{"compound": "monoclinic PdCoCrSrP3", "space_group": "P21/m", "method": "r2SCAN", "magnetic moment [μB/atom]": 0.48}
{"compound": "cubic perovskite VBaO3", "method": "r²SCAN+DMFT on the frontier bands at 600 K, paramagnetic", "paramagnet's gap by DMFT on the frontier bands [eV]": 0.0, "paramagnet's lasting local moment along one axis by DMFT on the frontier bands [μB]": 0.3}
{"compound": "RhVO4", "space_group": "P43", "method": "r2SCAN", "density [g/cm³]": 5.85, "energy above competing phases [meV/atom]": 17, "cohesive energy [eV/atom]": 5.42}
{"compound": "monoclinic iron digermanide", "space_group": "C2/m", "method": "r2SCAN", "shear modulus [GPa]": 21, "Young's modulus [GPa]": 57}
{"compound": "tetragonal CuLa2SiN4", "space_group": "P4mm", "method": "r2SCAN", "volume [Å³/atom]": 13.0}
{"compound": "monoclinic WRuO5", "space_group": "P21/c", "method": "r²SCAN+rVV10", "formation energy [eV/atom]": -1.79}
{"compound": "rhombohedral Ni2O3H2", "space_group": "R-3m", "method": "r²SCAN+U+rVV10", "density [g/cm³]": 5.01, "energy above competing phases [meV/atom]": 15}
{"compound": "monoclinic VBi2O4", "space_group": "P21/c", "method": "r²SCAN+U+rVV10", "remark": "the magnetic order is undecided", "largest atomic moment [μB]": 1.48, "magnetisation [T]": 0.00, "size of the spin polarisation at Fermi level [%]": 0.00, "lead of parallel spins over the best other order [meV per magnetic atom]": -1}
{"compound": "WNi3P5", "space_group": "Pm", "method": "r²SCAN+rVV10", "magnetic moment [μB/atom]": 0.00}
{"compound": "orthorhombic ScCu3O3", "space_group": "C2221", "method": "r²SCAN+rVV10", "volume [Å³/atom]": 12.1}
{"compound": "InAlSe2S", "space_group": "Cc", "method": "r²SCAN+rVV10", "formation energy [eV/atom]": -0.87}
{"compound": "hexagonal BiIn5Se", "space_group": "P6/mmm", "method": "r²SCAN+rVV10", "magnetic moment [μB/atom]": 0.00}